crystal	space group	functional	result
bismuth nickel titanium oxide Bi2NiTiO6	R3	HSE06 hybrid DFT	computed direct band gap 3.76 eV; computed energy gap including spin-orbit interaction 3.47 eV
potassium gadolinium chloride KGdCl4	P-1	r2SCAN+rVV10	computed direct band gap 3.93 eV